According to PBEsol, Zn<sub>4</sub>ZrP<sub>2</sub>As<sub>2</sub> (space group #123) has a DOS within ~0.2 eV of E<sub>F</sub> of 0.184 states/eV per atom, a Voigt–Reuss–Hill shear modulus of 36.93 GPa, an E<sub>Hill</sub> of 96.77 GPa, an elastic constant C<sub>11</sub> of 144.0 GPa, an elastic constant C<sub>12</sub> of 48.95 GPa and an elastic constant C<sub>13</sub> of 52.01 GPa.

According to HSE03, AgCr₃N (space group P-4m2) has a total magnetic moment per atom of 0.00 Bohr magnetons per atom.

At the r²SCAN level, Tl2NiZrTe4 (space group I-42m) shows a maximum spin magnetic moment on a single atom of 1.140 μ_B.

At the optB88-vdW level, Ru<sub>2</sub>CoSn (space group #123) shows a DOS within ~0.4 eV of E<sub>F</sub> of 1.362 states/eV per atom, a spin polarization P close to the Fermi level of -22.47 % and a maximum spin magnetic moment on a single atom of 1.717 μ_B.

At the PBEsol level, a nanosheet of ordered MoS<sub>0.5</sub>Se<sub>1.5</sub> shows an electron effective mass m* of 0.59 m_0.

At the MACE-MPA-0 (machine-learned potential) level, TiSiO<sub>4</sub> (space group #109) (+1.5% biaxial strain in the (100) plane, other dimensions held) shows a total energy per atom referenced to zero strain of 8.601 meV per atom and an average in-plane normal stress (+ tensile, − compressive) of 9.497 GPa.

According to PBE, La<sub>2</sub>Sc<sub>2</sub>SnSi (space group #107) (+0.5% biaxial strain in the (001) plane) has a calculated energy gap of 0.00 eV.

At the PET-MAD-S 1.6 (machine-learned potential) level, B3PAs2 (space group Imm2) (+1.6% biaxial strain in the (100) plane) shows a total energy per atom referenced to zero strain of 7.272 meV per atom and an average in-plane normal stress (+ tensile, − compressive) of 5.467 GPa.